With r2SCAN molecular dynamics, we obtain for one impact of a neutral 25 eV Ar atom on α-cristobalite SiO2(101) with 4.9 single silanols per nm², after adding 2.5 HF per nm² (impinging along the normal, aimed 0.1 Å from the highest Si, with the line 0.65 Å from an F atom 0.4 Å over the top and 0.10 Å from an Si atom 1.1 Å under the top, surface at 0 K, depths below the host's highest atom (above it negative)) (remark: one trajectory, not a mean) a distance from the projectile to the nearest atom at 64.2 fs of 2.55 Å, a distance from the projectile to the nearest atom at 104.7 fs of 2.95 Å, a distance from the projectile to the nearest atom at 148.2 fs of 2.65 Å, a distance from the projectile to the nearest atom at 193.2 fs of 2.71 Å and a distance from the projectile to the nearest atom at 238.2 fs of 3.43 Å.

With ωB97M-V//ωB97X-D3(BJ), we obtain for gaseous MgCp2(OH2) (name: aquabis(cyclopentadienyl)magnesium) (remark: not checked against measurements; more diffuse functions might bind the anion more) an EA_ad (rearranged anion structure) of 0.00 eV and a VDE of the anion after isomerisation of 0.06 eV.

Calculations on the reaction CH2CHCH* → C2H2* + CH2* on Co/Si-terminated CoSi2(110) with harmonic transition-state theory on RPBE//rev-vdW-DF2 yield a lg(k_fwd/s⁻¹) at 200 °C of -0.1, a lg(k_fwd/s⁻¹) at 300 °C of 2.2, a lg(k_fwd/s⁻¹) at 400 °C of 3.9 and a log10(k_rev/s⁻¹) at 300 °C, per site at unit coverages of 1.9.

With r2SCAN, we obtain for Sb at the coincidence interface of Mo(110) with Al-terminated α-Al2O3(0001) (one solute atom per 0.77 nm², matched at 11:4 surface cells, rotated by 7.1°, Al2O3 strained by 2.4% and -3.9%) (remark: not checked against measurements; an idealized interface, with no sites tried inside the Al2O3; the cell's two interfaces act on each other across the thin layer) a surface segregation energy, substitutional solute in bulk Mo to the Mo fracture surface, negative if bound of -3.87 eV.

Calculations on an In atom (bonded to 6 O; 3.86 Å from the defect) at an O vacancy holding two H (charge +2; as one H on metal and a hydroxyl; the missing O was bonded to 3 In; nearest metals In at 2.0 Å, In at 2.3 Å, In at 2.7 Å, Zn at 2.8 Å and In at 3.5 Å) in amorphous In-Zn oxide (In:Zn = 5:1) with r2SCAN (remark: not checked against measurements; a learned potential made the glass; without the cell's charged background, about 0.2 eV higher per unit of positive charge; with the core hole its sign may differ) yield an initial-state In 1s core-level binding energy shift relative to the In average in the defect-free film of -0.11 eV and an In 1s binding energy shift in the initial-state approximation, relative to the same atom without the defect of 0.27 eV.

With LAK on r2SCAN geometries, we obtain for an O atom (bonded to 2 In, 1 Ga and 1 Zn; 2.49 Å from the defect) at an O vacancy with one H 3.5 Å away (charge -1; as H on metal; the missing O was bonded to 1 In, 1 Ga and 1 Zn; the metals nearest to the vacant site are Zn at 1.7 Å, In at 1.9 Å, In at 2.4 Å, Zn at 3.3 Å and In at 3.4 Å) in amorphous In-Ga-Zn oxide (In:Ga:Zn = 2:1:2) (remark: such values missed their lab check; a learned potential made the glass; it may ionize in a larger cell; metals trap two of the electrons, and in HSE06 such forms are almost never as stable as charge +1) an electric quadrupole coupling constant C_Q of the O-17 nucleus of 4.06 MHz.

With PBEsol on r2SCAN geometries, we obtain for interstitial Fe diffusion in Ta (Im-3m, #229) (remark: not checked against measurements) a transition-state solution energy of Fe, highest saddle, vs. elemental bulk Fe of 2.92 eV.

With rev-vdW-DF2, we obtain for the reaction Al(CH3CH(CH2)CH3)2(acac)* → Al(CH3CH(CH2)CH3)(acac)* + CH3CH(CH2)CH3* on Al-terminated NiAl(100) (acac: acetylacetonate) a d(Al–C) at the transition state for the bond being cleaved of 2.18 Å, an abs(ν_imag) at the TS, rigid slab of 47 1/cm, a q_Bader(ads) at the TS of -1.99 e and a ΔZPE‡ (forward) of 0.00 eV.

Calculations on ZrHF3 adsorbate on D0₂₃-type ZrAl3(110), Al termination with rev-vdW-DF2 (remark: this method missed its lab check) yield a formation energy w.r.t. Zr(s) + HF(g) + H2(g) of -6.79 eV.

With rev-vdW-DF2, we obtain for H loss from hfac* to give CF3C(O)CC(CF3)O* and H* on the (100) surface of iridium (hfac: hexafluoroacetylacetonate) (remark: this method missed its lab check) a forward barrier Ea,fwd, referenced to the adsorbed reactant of 0.81 eV.

Calculations on interstitial F diffusion in Re (P63/mmc, #194) with RPBE on rescaled r2SCAN geometries (remark: not checked against measurements; reaching this path from the most stable site may cost more) yield a migration energy Em along [001] excluding zero-point energy of 0.81 eV and a diffusion barrier along [001] with r2SCAN zero-point correction of 0.77 eV.

With rev-vdW-DF2 with spin-orbit coupling, we obtain for a bilayer of SnSSe (Se-Sn-S from the bottom) on HfSe2 in AbC BaC stacking (stacking sequence read from the bottom up, capital letters denote anions, lattice-matched by strain) (remark: not checked against measurements) a theoretical band gap Eg of 0.20 eV.

With r2SCAN, we obtain for SiC (P63mc, #186) (6H phase, stretched in the [0001] direction, transverse and shear stresses relaxed) a d(Si–C) of the most stretched bond at tensile strain ε = 12.5% of 2.150 Å, a d(Si–C) of the most stretched bond at tensile strain ε = 15% of 2.234 Å, a d(Si–C) of the most stretched bond at tensile strain ε = 15.7% of 2.259 Å, a d(Si–C) of the most stretched bond at tensile strain ε = 16.2% of 2.279 Å, a d(Si–C) of the most stretched bond at tensile strain ε = 16.9% of 2.309 Å and a d(Si–C) of the most stretched bond at tensile strain ε = 17.5% of 2.335 Å.

With PBEsol on r2SCAN geometries, we obtain for a substitutional Ag impurity in Au (Fm-3m, #225) (remark: not checked against measurements) a solution energy of Ag relative to bulk Ag of -0.17 eV.

With optB88-vdW//rev-vdW-DF2, we obtain for the reaction Rh(cod)(Cp)* → Rh(Cp)* + cod* on Rh(211) precovered with 7.3 CO per nm² (1.78 nm² cell, cod: 1,5-cyclooctadiene) (remark: the same calculation in rev-vdW-DF2 missed its lab check on clean surfaces' barriers; an adsorbate's ring lies on the surface, and has nearly left its metal; the barrier may be far too high, as the path may not begin at the reactant's lowest pose; DFT didn't follow the whole path) a forward barrier Ea,fwd, referenced to the adsorbed reactant of 1.15 eV.

With HSE06, we obtain for an O vacancy near the interface of a SiO2 layer on the polar faces of Al0.25Ga0.75N (3.0 Å into the amorphous SiO2 from interface 1, the metal face, (0001), of Al0.25Ga0.75N against SiO2, total charge 0, reaction: Si-Si + a free H atom → Si• + H-Si, or a bridge of H) (remark: one path at one site in one model; not checked against measurements) an ETS − EIS of 0.21 eV, a back-reaction barrier, Eb,rev of 0.81 eV and an energy of reaction (final minus initial state) of -0.61 eV.

With HSE06, we obtain for a substitutional vanadium impurity at the Zr site in monoclinic ZrO2 (charge -2, spin 3/2, about C1 symmetry, nucleus: O with 3 Zr at 2.08 to 2.15 Å, 2.71 Å from the atom with the most spin) a local p-channel spin population (PAW-sphere projection) of 0.010 electrons.

With optB88-vdW//rev-vdW-DF2, we obtain for Ni(tmeda) adsorbed on Si-terminated NiSi2(111) precovered with 15.6 Ni per nm² (1.15 nm² cell, tmeda: tetramethylethylenediamine) (remark: the same calculation in rev-vdW-DF2 missed its lab check on clean surfaces) an E_form using solid Ni and CH4, NH3 and H2 gases as references of 4.09 eV and an E_ads − E_ads(clean surface), positive if weaker of 0.31 eV.

Calculations on N diffusion along the coincidence interface of Cu(111) with Ti-terminated TiN(111) (matched at 4:3 surface cells, rotated by 30°, TiN strained by -2.4% and -2.4%) with RPBE (remark: the same calculation in r2SCAN missed its lab check; an idealized interface) yield a segregation energy relative to the most stable site in bulk Cu (negative = favourable) of -2.90 eV.

With r2SCAN on HSE06 geometries, we obtain for the Si–La complex (Si_Hf–La_Hf) in polar orthorhombic HfO2 (Pca21, #29) (charge 0, spin 1/2, about C1 symmetry, nucleus: Hf with 7 O at 2.06 to 2.20 Å, 2.14 Å from the atom with the most spin) (remark: a lower, rearranged state exists; the electron may be partly the host's own; the isotropic part lacks core polarization) a ¹⁷⁷Hf Fermi contact hyperfine interaction of -14.2 MHz and an axial part (A∥ − A_iso)/2 of the ¹⁷⁷Hf hyperfine tensor of -0.52 MHz.

Calculations on an ordered monolayer of the alkyne C10H18 (R-C≡CH → RCC* + ½ H2, R = octyl) on clean Pt(111) (packing density 4.28 molecules/nm², 2 per supercell) with rev-vdW-DF2 (remark: this kind of calculation missed its lab check; such tilts were far too large) yield a mean tilt angle θ of the tails relative to the surface normal of 41 °.

With r2SCAN+rVV10, we obtain for the reaction N-Si(SiCl3)Cl2* + NH2 → N-Si(SiCl3)Cl(NH2)* + Cl (ligand's substitution by a radical; following N-H* + Si2Cl6 → N-Si(SiCl3)Cl2* + HCl; the grafted Si is bonded to one NH of the surface; SiCl3 = trichlorosilyl) on (0001)-oriented beta-Si3N4 with surface concentrations of 6.0 NH2/nm2 and 6.0 NH/nm2 (simulation cell of area 1.50 nm²) (remark: a state is metallic, and so sensitive to the k-mesh; the surface has already gained unpaired spins) a ΔZPE of adsorption prior to reaction of 0.20 eV.

With HISS, we obtain for C on O's site in hexagonal La2O3 (P-3m1) (net spin 1 μB at charge +5 and 0 μB at charge +4, in a metastable form at charge +5) (remark: it has rearranged away from the named sites; one charge is never the lowest (negative U); an unsure charge correction; the host also self-traps holes; such values missed their lab check) a vertical photoionisation energy for hole release from charge state +5 of 2.82 eV.

Calculations on the step SiH2I2* → SiHI2* + H* on Cl-precovered CsCl-type RuSi(110) (Ru/Si termination, 7.2 Cl nm⁻²) (A = 0.97 nm²) with rev-vdW-DF2 (remark: this method missed its lab check on clean surfaces' barriers; the layer rearranges into a higher form than its reference, and a lower one may exist; an adsorbed state may be short-lived; the surface itself rearranges) yield a forward barrier Ea,fwd, referenced to the adsorbed reactant of 0.87 eV.

Calculations on interstitial I diffusion in TaN (P-62m, #189) (I replacing N by kick-out at equilibrium, rate-limiting saddle for [001] diffusion, I first shell 6 Ta + 8 N, Ta host atoms displaced off ideal sites) with r2SCAN (remark: rough, from a coarse k-mesh) yield a relaxation volume ΔV_rel of 27.9 Å³.

Calculations on interstitial Ga in sphalerite (ZnS) (in the most stable geometry along its diffusion pathway) with r2SCAN (remark: a rival form or path lies close; not checked against measurements) yield a relaxation volume ΔV_rel of the +3 charge state, Fermi energy at the valence band edge of 30.3 Å³ and a relaxation volume in charge state +3 with the Fermi level at the conduction band minimum of 58.4 Å³.

Calculations on the band of the skeletal bend at N bonded to two C, Ru and Ti (2 modes per cell) at the reacting site after the step Ti(NMe2)4 → Ti(NMe2)3* + NMe2* on bare Ru(0001) (1.0 nm² cell) with r2SCAN+rVV10 (remark: not checked against measurements; the product may have lower forms) yield an IR intensity per cell with the field normal to the surface of 0.6 km/mol.

With HSE06 on r2SCAN geometries, we obtain for an O atom (bonded to 3 In and 1 Ga at 2.10 to 2.21 Å) (the higher in coupling of 2 such) in amorphous oxide of In and Ga in the atomic ratio 3:1 (quenched, defect-free, sample ID 8) (remark: such values missed their lab check; a learned potential made the glass) an electric quadrupole coupling constant C_Q of the O-17 nucleus of 2.12 MHz.

Calculations on the aqueous cleavage of the Si-O bond of Si(OH)3-OSi(CH3)3 (a cluster model of a silylated oxide or low-k film) by HF with H3O⁺ (3 further explicit waters, etchant at 1 mol/L, its parts already together, associative path) with ωB97M-V/SMD//B3LYP-D4 (remark: this method missed its lab check) yield an electronic energy of the reactant complex relative to the isolated reactants of -47.2 kJ/mol, an electronic energy of TS1 (Si–F bond formation and 3 H transfers) relative to the separated reactants of -15.6 kJ/mol, an Eel(INT1, adduct) − Eel(separated reactants) of -60.8 kJ/mol, an electronic energy of TS2 (H transfer) relative to the separated reactants of -29.7 kJ/mol, an electronic energy of the second reaction intermediate (adduct) measured from the reactants at infinite separation of -40.1 kJ/mol and an electronic energy of the hydrogen-transfer transition state (TS3) referenced to the infinitely separated reactants of -38.2 kJ/mol.

Calculations on interstitial Au in zinc-blende GaAs (F-43m, #216) (charge +1, atom: Ga with 4 As at 2.40 to 2.68 Å and 1 Au at 2.54 Å, 2.5 Å from the defect) with r2SCAN ΔSCF (remark: such values missed their lab check, which had only other elements; one k-point can split like atoms by about 0.3 eV) yield a ΔEB(Ga 2p) relative to the perfect crystal of 0.37 eV, a Ga 2p BE shift due to initial-state effects, relative to the perfect lattice of 0.41 eV and a core-hole screening component of the gallium 2p XPS chemical shift vs. the defect-free crystal of -0.04 eV.

Calculations on B on Ga's site next to Mn on Ga's site in wurtzite GaN (P63mc) (charge 0, C1 symmetry, local vibrational mode: the 8th highest of 9, in a phonon gap) with r2SCAN (remark: its lab check passed, but had no case like this) yield a mode frequency (harmonic) of 433 1/cm, a harmonic vibrational frequency with the defect's ¹¹B replaced by ¹⁰B of 436 1/cm and a mode wavenumber in the harmonic approximation (one N 1.62 Å from the defect's B labelled as ¹⁵N rather than ¹⁴N) of 429 1/cm.

With HISS, we obtain for an O vacancy near the interface of orthorhombic Hf0.5Zr0.5O2(100) on amorphous Al2O3 (2.3 Å into the amorphous Al2O3 from interface 1, at a site bonded to 3 Al) (remark: one site in one model; a metastable level in HSE06; the same calculation in HSE06 missed its lab check) an ε(+1/0) above the valence band of orthorhombic-phase Hf0.5Zr0.5O2 of 4.33 eV.